Computed values

formula, space group, theory, remark, result
Ba5N6SrTa2, Amm2, PET-MAD-S 1.6+D3(BJ) (machine-learned potential), -, highest zone-centre vibration of the computed cell 726.5 cm⁻¹
FeO6Pb2Sn, R3, rVV10, doubtful, highest zone-centre vibration of the computed cell 592.1 cm⁻¹
Na5LiO6, R32, MACE-MPA-0+D3(BJ) (machine-learned potential), -, highest zone-centre vibration of the computed cell 757.4 cm⁻¹
Al4CS4, Cmc21, MACE-MPA-0 (machine-learned potential), -, highest zone-centre vibration of the computed cell 702.3 cm⁻¹
Al4As5Sc2Se, C2, MACE-MPA-0 (machine-learned potential), -, highest zone-centre vibration of the computed cell 268.8 cm⁻¹; energy of mixing from Sc6As5Se and Al6As5Se in the C2/m structure 80.89 meV/atom
Hf6STe, I222, SevenNet-l3i5 (machine-learned potential), -, highest zone-centre vibration of the computed cell 216.7 cm⁻¹
Cd2GaMg, Cmcm, PET-OMat-S (machine-learned potential), -, highest zone-centre vibration of the computed cell 178.0 cm⁻¹
Cu8Te3SeS4, P1, PET-OMAD-S (machine-learned potential), -, highest zone-centre vibration of the computed cell 349.1 cm⁻¹; energy of mixing from Cu2TeS and Cu2SeS in the Cmc21 structure 0.550 meV/atom